Computed values

bare monoclinic HfO2(-111), surface Hf atom (bonded to 6 O, and to O of the adsorbate; 1.3 Å below the adsorbate-free surface's top heavy atom; one of 2 alike) beside intact adsorbed hexafluoroacetylacetone (enol), coverage 0.76 per nm² by r2SCAN+rVV10 (remark: at best metastable, as a reacted form is lower) -> shortest bond length Hf-O 2.11 Å, longest bond length Hf-O 2.23 Å, bond length Hf-O (to the adsorbate) 2.09 Å